Computed values

| compound | symmetry | case | method | remark | formation enthalpy [eV/atom] | expt. |
|---|---|---|---|---|---|---|
| Zr2SnPtSe8 | - | sheet | DFT (PBE) | doubtful: it includes the strain energy of another functional's geometry | -0.8 | - |
| blue gold (AuIn$_2$) | - | - | DFT (PBEsol) | - | -0.3 | formation enthalpy = -18 kcal/mol (298.15 K) |
| ordered Ga$_{0.8}$Al$_{0.2}$P$_{0.2}$As$_{0.8}$ | I$\bar{4}$m2 | - | r²SCAN+rVV10 | doubtful: it includes the strain energy of another functional's geometry | -0.5 | - |
| ordered Hf$_{0.5}$Zr$_{0.5}$O$_2$ | I4$_1$/a | - | DFT (PBE) | doubtful: it includes the strain energy of another functional's geometry | -3.4 | - |
| As$_2$CaPd$_2$ | I4/mmm | - | DFT (PBEsol) | - | -0.7 | - |
| GeS$_3$Sb$_6$Sn$_2$Te$_9$ | Cm | - | PET-OMat-S (machine-learned potential) | doubtful: it includes the strain energy of another functional's geometry | -0.2 | - |
| ordered Hg$_{0.75}$Zn$_{0.25}$Se$_{0.5}$Te$_{0.5}$ | Pm | - | r2SCAN meta-GGA | doubtful: it includes the strain energy of another functional's geometry | -0.3 | - |
| YVO$_4$ (yttrium orthovanadate) | I4$_1$/amd | - | DFT (PBEsol) | - | -3.1 | - |
| Nb$_3$V | Fm$\bar{3}$m | - | PET-OMAD-S (machine-learned potential) | - | 0.0 | - |
| In2Ga2AlP4As | Cm | - | r2SCAN meta-GGA | - | -0.5 | - |
| Ge3Sn2SiN8 | Pm | - | MACE-MPA-0 (machine-learned potential) | - | -0.1 | - |
| Al$_2$C$_4$Ta$_3$Ti$_3$ | P3m1 | - | DFT-LDA | doubtful: it includes the strain energy of another functional's geometry | -0.8 | - |
| ScInN2 | C2/m | - | PET-MAD-S 1.6+D3(BJ) (machine-learned potential) | - | -1.1 | - |
| CoFe$_2$Ni$_3$O$_8$ | R$\bar{3}$m | - | DFT (PBEsol) | doubtful | -1.0 | - |
| AsNb$_6$P$_5$ | Imm2 | - | PET-OMAD-S (machine-learned potential) | - | -1.0 | - |
| AsPSiZn | R3m | - | PET-OMat-S (machine-learned potential) | - | -0.2 | - |